We ran r²SCAN on SrAg2O2 (I4_1/amd, No. 141) and found that its pressure derivative of the band gap is -3.8 meV/GPa, its calculated hydrostatic deformation potential of the gap (dE_g/dlnV) is 0.25 eV, its calculated rate of change of the minimum vertical gap with the natural logarithm of volume is 0.25 eV and its bulk modulus is 64.8 GPa.
When FeSnF4 (C2/c, No. 15) is calculated with r2SCAN+U, the pressure derivative of the band gap is -114 meV/GPa, the calculated hydrostatic deformation potential of the gap (dE_g/dlnV) is 5.35 eV, the calculated rate of change of the minimum vertical gap with the natural logarithm of volume is 5.35 eV, the d ln μ/d ln V of the magnetic moment μ is 0.01 and the bulk modulus is 46.9 GPa.
We ran r²SCAN on Zn3SnF8 (Cm, No. 8) and found that its pressure derivative of the band gap is -5.6 meV/GPa, its calculated hydrostatic deformation potential of the gap (dE_g/dlnV) is 0.13 eV, its calculated rate of change of the minimum vertical gap with the natural logarithm of volume is 0.00 eV and its bulk modulus is 23.6 GPa.
When Ba4SnSb4 (P4_2/nmc, No. 137) is calculated with r2SCAN+rVV10, the pressure derivative of the band gap is -37.0 meV/GPa, the calculated hydrostatic deformation potential of the gap (dE_g/dlnV) is 1.21 eV, the calculated rate of change of the minimum vertical gap with the natural logarithm of volume is 1.21 eV and the bulk modulus is 32.8 GPa.
When Sr2MnSi2O7 melilite is calculated with r2SCAN+U, the pressure derivative of the band gap is 3.2 meV/GPa, the calculated hydrostatic deformation potential of the gap (dE_g/dlnV) is -0.29 eV, the calculated rate of change of the minimum vertical gap with the natural logarithm of volume is -0.27 eV, the d ln μ/d ln V of the magnetic moment μ is 0.01 and the bulk modulus is 90.8 GPa.
When spinel Y2CdSe4 (Fd-3m) is calculated with r2SCAN+rVV10, the pressure derivative of the band gap is -13.2 meV/GPa, the calculated hydrostatic deformation potential of the gap (dE_g/dlnV) is 0.79 eV, the calculated rate of change of the minimum vertical gap with the natural logarithm of volume is 0.79 eV and the bulk modulus is 59.9 GPa.
When C6H18ClN3O7S (P31c, No. 159) is calculated with r2SCAN+rVV10, the pressure derivative of the band gap is 97.1 meV/GPa, the calculated hydrostatic deformation potential of the gap (dE_g/dlnV) is -3.02 eV, the calculated rate of change of the minimum vertical gap with the natural logarithm of volume is -2.56 eV and the bulk modulus is 31.1 GPa.
We ran r²SCAN on germania (C222_1, No. 20) and found that its pressure derivative of the band gap is 53.4 meV/GPa, its calculated hydrostatic deformation potential of the gap (dE_g/dlnV) is -1.20 eV, its calculated rate of change of the minimum vertical gap with the natural logarithm of volume is -0.79 eV and its bulk modulus is 22.5 GPa. Measurements on GeO2 (rutile type, P42/mnm) find a bulk modulus of 250 GPa.
We ran r²SCAN on SrLaO2(O2) (Cm, No. 8) and found that its pressure derivative of the band gap is -43.7 meV/GPa, its calculated hydrostatic deformation potential of the gap (dE_g/dlnV) is 2.74 eV, its calculated rate of change of the minimum vertical gap with the natural logarithm of volume is 3.48 eV, its d ln μ/d ln V of the magnetic moment μ is 0.02 and its bulk modulus is 62.7 GPa.
When Sn5TeSe4 (I4) is calculated with r2SCAN+rVV10, the pressure derivative of the band gap is -124 meV/GPa, the calculated hydrostatic deformation potential of the gap (dE_g/dlnV) is 4.81 eV, the calculated rate of change of the minimum vertical gap with the natural logarithm of volume is 4.65 eV and the bulk modulus is 38.8 GPa.
We ran r²SCAN on β-Zr2N2S and found that its pressure derivative of the band gap is 1.7 meV/GPa, its calculated hydrostatic deformation potential of the gap (dE_g/dlnV) is -0.28 eV, its calculated rate of change of the minimum vertical gap with the natural logarithm of volume is -0.82 eV and its bulk modulus is 170 GPa.
When FePTe (P2_1/c, No. 14) is calculated with r²SCAN, the pressure derivative of the band gap is 15.2 meV/GPa, the calculated hydrostatic deformation potential of the gap (dE_g/dlnV) is -1.96 eV, the calculated rate of change of the minimum vertical gap with the natural logarithm of volume is -1.43 eV and the bulk modulus is 129 GPa.
When SrCaIn4O8 (R3m, No. 160) is calculated with r²SCAN, the pressure derivative of the band gap is 27.0 meV/GPa, the calculated hydrostatic deformation potential of the gap (dE_g/dlnV) is -3.46 eV, the calculated rate of change of the minimum vertical gap with the natural logarithm of volume is -3.83 eV and the bulk modulus is 128 GPa.
We ran r²SCAN on BiCu2VO6 (P-1, No. 2) and found that its pressure derivative of the band gap is -1.6 meV/GPa, its calculated hydrostatic deformation potential of the gap (dE_g/dlnV) is 0.14 eV, its calculated rate of change of the minimum vertical gap with the natural logarithm of volume is 0.33 eV, its d ln μ/d ln V of the magnetic moment μ is 0.18 and its bulk modulus is 88.0 GPa.
When RbTlBr2 (P4/mmm, No. 123) is calculated with r2SCAN+rVV10, the pressure derivative of the band gap is -132 meV/GPa, the calculated hydrostatic deformation potential of the gap (dE_g/dlnV) is 3.13 eV, the calculated rate of change of the minimum vertical gap with the natural logarithm of volume is 2.33 eV and the bulk modulus is 23.7 GPa.
When Ca2(CN2)F2 (P-3m1, No. 164) is calculated with r²SCAN, the pressure derivative of the band gap is 44.3 meV/GPa, the calculated hydrostatic deformation potential of the gap (dE_g/dlnV) is -3.53 eV, the calculated rate of change of the minimum vertical gap with the natural logarithm of volume is -3.53 eV and the bulk modulus is 79.7 GPa.
When CrSbSe (P2_13, No. 198) is calculated with r²SCAN, the pressure derivative of the band gap is 29.8 meV/GPa, the calculated hydrostatic deformation potential of the gap (dE_g/dlnV) is -2.22 eV, the calculated rate of change of the minimum vertical gap with the natural logarithm of volume is -1.55 eV, the d ln μ/d ln V of the magnetic moment μ is 0.57 and the bulk modulus is 74.7 GPa.
When silicon disulfide (P2_1/c, No. 14) is calculated with r2SCAN+rVV10, the pressure derivative of the band gap is -208 meV/GPa, the calculated hydrostatic deformation potential of the gap (dE_g/dlnV) is 3.51 eV, the calculated rate of change of the minimum vertical gap with the natural logarithm of volume is 4.01 eV and the bulk modulus is 16.9 GPa.
When AgCu3F7 (P-1, No. 2) is calculated with r²SCAN, the pressure derivative of the band gap is -26.6 meV/GPa, the calculated hydrostatic deformation potential of the gap (dE_g/dlnV) is 0.93 eV, the calculated rate of change of the minimum vertical gap with the natural logarithm of volume is 1.09 eV, the d ln μ/d ln V of the magnetic moment μ is 0.06 and the bulk modulus is 34.8 GPa.
We ran r²SCAN on SrGaTaO5 (C2/c, No. 15) and found that its pressure derivative of the band gap is 26.5 meV/GPa, its calculated hydrostatic deformation potential of the gap (dE_g/dlnV) is -2.94 eV, its calculated rate of change of the minimum vertical gap with the natural logarithm of volume is -2.65 eV and its bulk modulus is 111 GPa.
When Hg3OCl4 (P2_13, No. 198) is calculated with r²SCAN, the pressure derivative of the band gap is -25.7 meV/GPa, the calculated hydrostatic deformation potential of the gap (dE_g/dlnV) is 0.56 eV, the calculated rate of change of the minimum vertical gap with the natural logarithm of volume is 0.13 eV and the bulk modulus is 21.8 GPa.
When La2MnAlS6 (P2_1/c, No. 14) is calculated with r²SCAN, the pressure derivative of the band gap is 10.7 meV/GPa, the calculated hydrostatic deformation potential of the gap (dE_g/dlnV) is -0.74 eV, the calculated rate of change of the minimum vertical gap with the natural logarithm of volume is -0.65 eV, the d ln μ/d ln V of the magnetic moment μ is 0.31 and the bulk modulus is 68.8 GPa.
When Mg2TeO5 (C2/c, No. 15) is calculated with r²SCAN, the pressure derivative of the band gap is 45.4 meV/GPa, the calculated hydrostatic deformation potential of the gap (dE_g/dlnV) is -6.30 eV, the calculated rate of change of the minimum vertical gap with the natural logarithm of volume is -7.23 eV and the bulk modulus is 139 GPa.
We ran r2SCAN+U on K2Fe(SO4)2·6H2O (P21/c) and found that its pressure derivative of the band gap is 3.8 meV/GPa, its calculated hydrostatic deformation potential of the gap (dE_g/dlnV) is -0.10 eV, its calculated rate of change of the minimum vertical gap with the natural logarithm of volume is -0.09 eV, its d ln μ/d ln V of the magnetic moment μ is 0.00 and its bulk modulus is 26.9 GPa.
When FeMo2S4 (C2/c, No. 15) is calculated with r²SCAN, the pressure derivative of the band gap is -10.6 meV/GPa, the calculated hydrostatic deformation potential of the gap (dE_g/dlnV) is 1.04 eV, the calculated rate of change of the minimum vertical gap with the natural logarithm of volume is 1.59 eV, the d ln μ/d ln V of the magnetic moment μ is 0.37 and the bulk modulus is 98.3 GPa.
We ran r2SCAN+rVV10 on Cs2AgVS4 (Fddd, No. 70) and found that its pressure derivative of the band gap is 21.9 meV/GPa, its calculated hydrostatic deformation potential of the gap (dE_g/dlnV) is -0.42 eV, its calculated rate of change of the minimum vertical gap with the natural logarithm of volume is -0.17 eV and its bulk modulus is 19.2 GPa.
When La2ScSbO7 (Imma) is calculated with r²SCAN, the pressure derivative of the band gap is 36.0 meV/GPa, the calculated hydrostatic deformation potential of the gap (dE_g/dlnV) is -6.01 eV, the calculated rate of change of the minimum vertical gap with the natural logarithm of volume is -6.06 eV and the bulk modulus is 167 GPa.
We ran r²SCAN on NaAuC2 (P4/mmm) and found that its pressure derivative of the band gap is -204 meV/GPa, its calculated hydrostatic deformation potential of the gap (dE_g/dlnV) is 5.71 eV, its calculated rate of change of the minimum vertical gap with the natural logarithm of volume is 2.47 eV and its bulk modulus is 28.0 GPa.
We ran r²SCAN on Ca2ZnRhO6 (C2/m, No. 12) and found that its pressure derivative of the band gap is -7.6 meV/GPa, its calculated hydrostatic deformation potential of the gap (dE_g/dlnV) is 1.11 eV, its calculated rate of change of the minimum vertical gap with the natural logarithm of volume is 1.61 eV, its d ln μ/d ln V of the magnetic moment μ is 0.20 and its bulk modulus is 146 GPa.
When CaZrO3 (Cmcm) is calculated with r²SCAN, the pressure derivative of the band gap is 12.4 meV/GPa, the calculated hydrostatic deformation potential of the gap (dE_g/dlnV) is -2.04 eV, the calculated rate of change of the minimum vertical gap with the natural logarithm of volume is -2.04 eV and the bulk modulus is 164 GPa. When CaZrO3 (GdFeO3-type perovskite, Pnma) is measured, the bulk modulus is 154 GPa (isothermal, from high-pressure compression).
When morinite (NaCa2Al2(PO4)2(OH)F4·2H2O) is calculated with r²SCAN, the pressure derivative of the band gap is 82.5 meV/GPa, the calculated hydrostatic deformation potential of the gap (dE_g/dlnV) is -6.76 eV, the calculated rate of change of the minimum vertical gap with the natural logarithm of volume is -6.76 eV and the bulk modulus is 82.0 GPa.
When Na5MnZr2F15 (Cmcm, No. 63) is calculated with r2SCAN+U, the pressure derivative of the band gap is -21.8 meV/GPa, the calculated hydrostatic deformation potential of the gap (dE_g/dlnV) is 1.12 eV, the calculated rate of change of the minimum vertical gap with the natural logarithm of volume is 1.13 eV, the d ln μ/d ln V of the magnetic moment μ is 0.01 and the bulk modulus is 51.4 GPa.